Simulation summary

* GaN, As on the N site paired with a Ga monovacancy (As_{N}–V_{Ga}), total magnetic moment 1 μB for q = 0 and 0 μB for q = -1: DD-r2SCAN (remark: the same atoms are lower as another defect; it has rearranged away from the named sites; one charge is never the lowest (negative U); such values missed their lab check) vertical photoionization energy (electron release from charge -1) 2.16 eV, vertical emission energy if radiative (hole capture at charge -1) 1.53 eV
* P on S's site in free-standing monolayer 1T-ZrS2: HSE (remark: a further charge may be stable) most stable charge with Fermi level in mid gap -1 e, highest stable charge 2 e, lowest stable charge -1 e
* atomic O adsorbed on the clean RuAl(110) surface, areal density of adsorbates: 1.00 nm⁻²: vdW-DF2 (remark: the same calculation in r2SCAN+rVV10 missed its lab check) adsorption energy (negative if bound) -5.93 eV, adsorption energy (against half a free O2 molecule) -3.24 eV
* 5-layer stack of WS2 in AbA BcB CbC BaB AbA stacking, site order: bottom to top, uppercase = anion: r2SCAN+rVV10 lattice constant (fixed at the lone layer's) 3.173 Å
* gas-phase reaction Al(CH3CH(CH3)O)(CH3)2 + HOSiH2OSiH2OH → Al(OSiH2OSiH2OH)(CH3CH(CH3)O)(CH3) + CH4, second reactant: a molecular model of a pair of neighbouring silanols; surface modeled: silica: ωB97X-D3(BJ) (remark: the new group bends back onto the metal, which a surface may not allow) Al-O distance (new bond in the first product) 1.74 Å, Al-O Mayer bond order (new bond in the first product) 0.99, H-O distance (new bond in the first product) 0.98 Å, H-O Mayer bond order (new bond in the first product) 0.86, Hirshfeld charge on the Al in the first product 0.53 e
* W [Im-3m], Cl migration by the interstitial mechanism: PBEsol + harmonic transition-state theory on rescaled r2SCAN geometries and vibrations (remark: not checked against measurements; most of the impurity would be trapped at vacancies, so a measured diffusivity would be lower) log10 of the diffusivity in m²/s (100 °C) -9.3, log10 of the diffusivity in m²/s (400 °C) -8.3, log10 of the diffusivity in m²/s (800 °C) -7.9, activation energy of diffusion (Arrhenius slope at 400 °C) 0.17 eV, log10 of the diffusion prefactor D0 in m²/s (400 °C) -7.1
* amorphous 3:1:1 indium-gallium-zinc oxide, O atom (bonded to 1 In and 2 Ga at 1.84 to 2.06 Å), defect-free, melt-quenched sample 4: r2SCAN with semicore states (remark: such values missed their lab check; a learned potential made the glass) quadrupole coupling C_Q of ¹⁷O 6.07 MHz
* Pca2₁ ZrO2 with 6.25% Gd on cation sites, compensated by vacancies on 1.56% of O sites, coherently strained (001) film, +2% biaxial, disorder represented by one Zr30Gd2O63 quasirandom cell, single ferroelectric domain, 1-axis long, 3-axis parallel to the fluorite-referenced polarization: LDA (remark: not checked against measurements) piezoelectric constant d33,f of a clamped film (along its normal) -5.79 pm/V
* amorphous 2:1:1 indium-gallium-zinc oxide, H atom (neighbours Zn at 1.67 Å (which has 3 O), In at 1.83 Å (4 O); nearest O at 2.32 and 2.72 Å) at an O vacancy holding one H (charge 0; as H on metal; the missing O was bonded to 3 In and 1 Zn; nearest metals Ga at 1.7 Å, In at 1.8 Å, In at 2.3 Å, Zn at 2.9 Å and In at 3.6 Å): r²SCAN (remark: not checked against measurements; a learned potential made the glass; this form is never the stable one in HSE06) isotropic ¹H hyperfine coupling 10.6 MHz, principal ¹H hyperfine value (smallest in size) 9.2 MHz, principal ¹H hyperfine value (middle in size) 9.7 MHz, principal ¹H hyperfine value (largest in size) 12.9 MHz
* Ga4La3Cl [I4/mcm], r2SCAN-optimized geometry: LAK mean Fermi velocity 4.82 ×10⁵ m/s
* chain-C6(ad) → CCCC(ad) + C2(ad) on the Ni–Si termination of NiSi(111), chain-C6: a chain of bare carbon atoms: rev-vdW-DF2 (remark: this method missed its lab check; the surface itself rearranges; the saddle has no imaginary mode on a rigid slab; the barrier may be too low, as DFT didn't follow the whole path) activation barrier from the adsorbed reactant 1.28 eV
* amorphous 4:2:3 indium-gallium-zinc oxide, In atom (bonded to 6 O; 2.53 Å from the defect) at interstitial H (charge +1; as a hydroxyl; nearest metals Zn at 2.5 Å, Zn at 2.5 Å, In at 2.5 Å, Ga at 2.8 Å and Ga at 2.8 Å): HSE06 on r2SCAN geometries (remark: such values missed their lab check, which had only other elements; a learned potential made the glass) quadrupole coupling C_Q of ¹¹⁵In -389 MHz